First-principles data

crystal	system	functional	remark	defect formation energy with E_F halfway between the VBM and CBM [eV]	ground-state defect charge for E_F − E_V = E_g/2 [e]
4H-SiC	point defect Pd_C, Wyckoff site 2b, CN = 4 (Si), d_avg = 1.88 Å, elemental reservoirs	rev-vdW-DF2 with HSE06 band edges	not converged with the cell's size; not checked against measurements	4.72	2